Calculated properties

r2SCAN+rVV10 gives C15H14N2O4 (C2/c) an electron mass (along b) of 2.2 m_e, an electron mass (at 16° from a) of 11 m_e and an electron mass (at 16° from the normal to the ab plane) of 25 m_e.
r2SCAN+rVV10 predicts that the potassium aluminum sulfide KAlS4 (P-1) has an electron mass (at 26° from [1−10]) of 0.99 m_e, an electron mass (at 7° from [10−1]) of 1.9 m_e and an electron mass (at 23° from [011]) of 7.0 m_e.
r2SCAN+rVV10 gives TcIBr3 (Cc) an electron mass (along c) of 4.7 m_e, an electron mass (along b) of 4.9 m_e and an electron mass (normal to the bc plane) of 11 m_e.
r2SCAN gives Ba2SnO2Se2 (I4/mmm) an electron mass (in the ab plane) of 0.36 m_e and an electron mass (along c) of 0.12 m_e.
r2SCAN gives monoclinic lanthanum orthovanadate an electron mass (normal to the ab plane) of 4.9 m_e, an electron mass (along b) of 5.0 m_e and an electron mass (along a) of 13 m_e.
r2SCAN+rVV10 predicts that Rb2KErCl6 (P21/c) has an electron mass (along b) of 2.4 m_e, an electron mass (at 16° from c) of 3.1 m_e and an electron mass (at 16° from the normal to the bc plane) of 6.5 m_e.
r2SCAN predicts that the lanthanum tin oxide La2SnO5 (Pnma) has an electron mass (along b) of 0.39 m_e, an electron mass (along c) of 0.53 m_e and an electron mass (along a) of 0.62 m_e.
r2SCAN+rVV10 gives the cesium lanthanum terbium telluride Cs3La2TbTe6 (C2/m) an electron mass (at 2° from the normal to the ab plane) of 0.63 m_e and an electron mass (across that direction) of 0.49 m_e.